Calculated properties

HSE06 hybrid DFT predicts that MgPo (space group F-43m) has a calculated least direct gap of 1.83 eV.